1. ordered Cs0.5K0.5ZnAs (P-3m1, trigonal), (11-20) surface plane, 10.5 Å slab: GGA-PBEsol conduction band minimum below the vacuum level 2.7 eV
2. VCdI4 (C2/m, monoclinic), ultrathin sheet, 2 monolayers: HSE12s conduction band minimum below the vacuum level 3.9 eV
3. Ga3NAsSb (Cm), (010) surface, 3.8 Å film: HSE conduction band minimum below the vacuum level 3.4 eV
4. RbZnInAs2 (C2/m, monoclinic), (100) surface plane, 20.2 Å slab: HSE conduction band minimum below the vacuum level 3.1 eV
5. CdInPS (R3m), (11-20) surface, 8.3 Å film: TASK conduction band minimum below the vacuum level 3.2 eV
6. NiO2 (nickel(IV) oxide), S-on-O substitution in a sheet, 1 out of 24: GGA-PBEsol (remark: doubtful) conduction band minimum below the vacuum level 6.4 eV
7. ordered In0.4Al0.6Sb (Imm2, orthorhombic), (100) surface plane, 8.9 Å slab: r2SCAN+rVV10 conduction band minimum below the vacuum level 4.0 eV
8. KHgS (C2/m), (001) surface, 14.2 Å film: optB88-vdW conduction band minimum below the vacuum level 2.3 eV
9. ordered Na0.5Li0.5NbSe2 (P-3m1, trigonal), (10-10) surface plane, 6.1 Å slab: HSE conduction band minimum below the vacuum level 4.3 eV
10. BiSbSe2Te (R3m, rhombohedral), ultrathin sheet, 1-layer-thick film: LDA conduction band minimum below the vacuum level 5.0 eV
11. SrW2O6 (C2/m, monoclinic), (010) surface plane, 13.2 Å slab: GGA-PBEsol conduction band minimum below the vacuum level 4.6 eV
12. AcZnAsO (P4/nmm, tetragonal), (100) surface plane, 6.2 Å slab: r²SCAN conduction band minimum below the vacuum level 2.7 eV